Simulation summary

| compound | method | computed widest gap near the Fermi level [eV] | computed gap between filled and empty levels [eV] | largest spin moment on one atom [μB] | experiment |
|---|---|---|---|---|---|
| X1-gadolinium orthosilicate | B1WC | 6.074 | 6.074 | 6.835 | band gap = 5.95 eV (monoclinic, single crystal) |